First-principles data

Within r²SCAN ΔSCF on r²SCAN+rVV10 geometries, an N atom (bonded to 2 C, and to Al of the surface) of intact adsorbed pyridine on amorphous Al$_2$O$_3$ bearing 7.2 OH groups per square nanometer (coverage 0.90 per nm²) (remark: one small patch, and a learned potential made the glass; the surface is metastable, as it has a lower form) is found to have a N 1s BE (vs. E$_{vac}$ of the adsorbate-free surface, one-point calibration to experiment) of 405.54 eV.
the electron-induced loss of a singly charged bromine cation from gas-phase SeO$_2$Br$_2$ leaving neutral SeO$_2$Br and 2 free electrons was studied in r²SCAN-D4//ωB97X-D3(BJ) (remark: not checked against measurements), where its thermodynamic energy threshold E$_{thr}$ at 0 K equals 13.26 eV.
Within r²SCAN-D4//PBE0-D3(BJ), the gas-phase reaction Ir(allyl)(cod) + NH3 → Ir(NH2)(cod) + propene (cod: 1,5-cyclooctadiene) (remark: not checked against measurements; a species has a lower, rearranged form) is found to have a reaction enthalpy at 298 K of 107.8 kJ mol⁻¹.
Within HSE06, B on Si's site in diamond cubic Si (Fd-3m) (in its lowest form at each charge) is found to have a ΔE^f (q = -1, E$_F$ = E$_v$, hydrostatic, ΔV/V$_0$ = -1.5%) of -172 meV, a ΔE^f (q = -1, E$_F$ = E$_v$, hydrostatic, ΔV/V$_0$ = +1.5%) of 164 meV, a change in defect formation energy at -2% biaxial strain in the (001) plane for charge state -1, with the Fermi level at the VBM of -386 meV, a change in defect formation energy at +2% biaxial strain in the (001) plane for charge state -1, with the Fermi level at the VBM of 105 meV, a strain-induced shift in formation energy for charge state q = -1 with E$_F$ at the valence band maximum, uniaxial stress along [110], ε = -1% of -140 meV and a strain-induced shift in formation energy for charge state q = -1 with E$_F$ at the valence band maximum, uniaxial stress along [110], ε = +1% of 26 meV.
SiClF* → SiF* + Cl* on Ni/Si-terminated NiSi(111) was studied in RPBE//rev-vdW-DF2 (remark: not checked against measurements), where its surface reaction energy ΔE, each adsorbate in its own cell equals -0.69 eV.
Within rev-vdW-DF2, the reaction MoH2Cp2* → MoH2(cyclo[CCHCHCHCH])(Cp)* + H* on Si-terminated hexagonal MoSi2(10-11) (remark: this method puts whole depositions too far uphill) is found to have a surface reaction energy ΔE, each adsorbate in its own cell of -1.47 eV.
Nb$_{Si}$ in 4H-silicon carbide (4H polytype, quasi-cubic (k) Si site, charge +1) was studied in PBEsol (partly with r²SCAN force constants) + T-matrix (remark: not checked against measurements; the defect's scattering is probably a little low; a weak resonance can come from the cell's size; from a small supercell, whose images affect the defect strongly), where its frequency of resonant phonon scattering equals 4.3 THz.
polar orthorhombic (Pca21) Hf$_{0.5}$Zr$_{0.5}$O$_2$ with Ca on 3.12% of the cation sites and compensating vacancies on 1.56% of the O sites ((111) film at +3% biaxial strain, one quasi-random Zr16Hf15CaO63 cell, single domain, axis 1 the long one and 3 along the polarization as counted from fluorite) was studied in r²SCAN+rVV10 (remark: not checked against measurements), where its effective piezoelectric coefficient d$_{33}$,f of a clamped film along the film normal equals 2.46 pm/V.